[HSE] CaTiTeO6 (0001) surface (space group P312, trigonal), terminated by a half layer of Ca, with 3 O beneath, from the bulk band edges: ionization energy = 6.5 eV
[r²SCAN] monoclinic Cu2SiS3 (201) surface (space group Cc, monoclinic), terminated by Cu (out of CuS), with S (out of SiS), Cu, CuS and SiS beneath, from the bulk band edges: ionization energy = 5.0 eV